Computed values

When the 55.9° [110] asymmetric tilt grain boundary (-1 1 11)/(-7 7 5) in fcc Cu is calculated with r2SCAN meta-GGA (remark: a lower structure may exist), the largest interstitial void radius (void center to nearest nucleus) is 1.94 Å.
When gaseous SiI is calculated with PBE0-D3(BJ), the electric dipole moment is 0.59 D, the HOMO level is -5.28 eV, the calculated E_gap (HOMO-LUMO) is 2.04 eV, the ZPE is 2.2 kJ/mol, the standard-state entropy at 298 K is 253 J/(mol K) and the wavenumber of the strongest IR-active mode in the harmonic approximation is 361 cm-1.